First-principles data

We ran r2SCAN+SOC on MoHf2C2N (Imm2, no. 44) and found that its density of states within about 0.2 eV of the Fermi level is 0.352 states/eV per atom.

When Pt2Mo (Immm, no. 71) ((010)-plane biaxial strain: +2%) is calculated with LDA, the density of states within about 0.2 eV of the Fermi level is 0.624 states/eV per atom and the mean Fermi velocity is 5.063 10⁵ m/s.

We ran HSE06 on Zr5Sc (Cm, no. 8) (at 1 gigapascals) and found that its density of states within about 0.2 eV of the Fermi level is 0.511 states/eV per atom.

We ran HISS on AlFe6Ge (P-6m2, no. 187) (without spin polarization) and found that its density of states within about 0.2 eV of the Fermi level is 0.719 states/eV per atom.

We ran r2SCAN on InKRbSb (P-6m2, no. 187) and found that its density of states within about 0.2 eV of the Fermi level is 0.499 states/eV per atom.

When Pt4Ti3Mg (R-3m, no. 166) (fixed MgTi3Co4 cell) is calculated with r2SCAN, the density of states within about 0.2 eV of the Fermi level is 0.715 states/eV per atom.

We ran HSE06 on Al2WZr2 (P4/mbm, no. 127) (fixed Zr2WSi2 cell) and found that its density of states within about 0.2 eV of the Fermi level is 0.493 states/eV per atom.

We ran PBEsol on Eu2PBr (R-3m) (+2% uniaxial strain along [11-20], other dimensions held) (remark: doubtful: the average over energy may be far from the value at the Fermi level itself, and can even change the other way) and found that its density of states within about 0.2 eV of the Fermi level is 2.693 states/eV per atom.

When IrCa2O4 (I4/mmm, no. 139) is calculated with PBEsol, the density of states within about 0.2 eV of the Fermi level is 0.491 states/eV per atom, the shear modulus (Hill average) is 54.82 GPa, the Young's modulus (Hill average) is 147.9 GPa, the elastic constant C11 is 271.5 GPa, the elastic constant C12 is 157.4 GPa and the elastic constant C13 is 76.39 GPa.

We ran PBEsol on ZnZrMg (P4/nmm, no. 129) (+4.5% shear deformation between [100] and [001]) and found that its density of states within about 0.2 eV of the Fermi level is 0.550 states/eV per atom, its energy relative to the unstrained cell is 7.039 meV/atom and its shear stress is 2.612 GPa.

When ZnTa2 (Fmmm, no. 69) (uniaxial [010] strain of +2%, laterally clamped) is calculated with WC, the density of states within about 0.2 eV of the Fermi level is 0.808 states/eV per atom and the mean Fermi velocity is 4.348 10⁵ m/s.

We ran PBEsol on NiPt4Mn4 (I4/mmm, no. 139) (remark: not the ground state) and found that its density of states within about 0.2 eV of the Fermi level is 0.910 states/eV per atom, its spin polarisation near the Fermi level is 72.46 % and its largest spin moment on one atom is 3.280 μB.

When AgCu4NiIn2 (Pm) is calculated with LDA, the density of states within about 0.2 eV of the Fermi level is 0.386 states/eV per atom.

When V3TaHf2C4 (P-3m1, no. 164) is calculated with r2SCAN, the density of states within about 0.2 eV of the Fermi level is 0.425 states/eV per atom, the spin polarisation near the Fermi level is 28.93 % and the largest spin moment on one atom is 1.079 μB.

When Hf3Si5Ge (C2) (on the lattice of Ti3Si5Ge) is calculated with HSE06, the density of states within about 0.2 eV of the Fermi level is 0.265 states/eV per atom.

We ran HSE06 on LaFe2Ga (P63/mmc) and found that its density of states within about 0.2 eV of the Fermi level is 0.650 states/eV per atom, its spin polarisation near the Fermi level is -33.96 % and its largest spin moment on one atom is 2.659 μB.

We ran r2SCAN on HgAg3 (Pm-3m, no. 221) and found that its density of states within about 0.2 eV of the Fermi level is 0.269 states/eV per atom and its mean Fermi velocity is 12.39 10⁵ m/s.

When Sc4AsSb2Bi (P2/m) is calculated with PBEsol, the density of states within about 0.2 eV of the Fermi level is 0.190 states/eV per atom.

We ran MS-B86bl on Ba2PtPdPb4 (Amm2) and found that its density of states within about 0.2 eV of the Fermi level is 0.376 states/eV per atom.

When Mo2NbSe2Te4 (P3m1, no. 156) is calculated with r2SCAN+rVV10, the density of states within about 0.2 eV of the Fermi level is 0.494 states/eV per atom.

When In3Au3Pt3Cu (P3m1, no. 156) is calculated with AM05, the density of states within about 0.2 eV of the Fermi level is 0.351 states/eV per atom.

When W5Mo (C2/m) (+1.2% biaxial strain in the (100) plane) is calculated with r2SCAN, the density of states within about 0.2 eV of the Fermi level is 0.427 states/eV per atom, the energy relative to the unstrained cell is 7.990 meV/atom and the mean in-plane stress, positive in tension is 6.907 GPa.

We ran r2SCAN on InHfSc2 (P4/mmm, no. 123) and found that its density of states within about 0.2 eV of the Fermi level is 0.881 states/eV per atom, its mean Fermi velocity is 3.433 10⁵ m/s, its shear modulus (Hill average) is 46.20 GPa, its Young's modulus (Hill average) is 115.8 GPa, its elastic constant C11 is 142.7 GPa and its elastic constant C12 is 26.30 GPa.

When MnTiSb (P4/nmm, no. 129) (+3.38% shear deformation between [001] and [100]) is calculated with LDA (VWN), the density of states within about 0.2 eV of the Fermi level is 0.546 states/eV per atom.